Calculated properties

We ran r²SCAN on Li diffusing by the vacancy mechanism in V₂AlC [P6₃/mmc] (substitutional on the Al site, paired with V_Al) and found that its local magnetic moment on Li in the transition state is 0 Bohr magnetons, its transition-state relaxation volume is 2.4 Å³, its closest Li-V contact in the saddle-point configuration is 2.74 Å and its closest Li-Al contact in the saddle-point configuration is 2.79 Å.